Simulation summary

Calculations on a free-standing (111) film of 5 cation layers cut from monoclinic (P21/c) HfO2 (with 4 HF taken up on each face per 49 Å² cell) with r2SCAN on r2SCAN+rVV10 geometries (remark: not checked against measurements) yield a surface energy (mean of both faces, relative to the crystal and free HF at 0 K) of -0.92 J/m2, an energy relative to the bulk monoclinic (P21/c) phase and free HF at 0 K of -277.9 meV per cation and an energy change from the bare film (per HF taken up, negative if favorable) of -1.822 eV.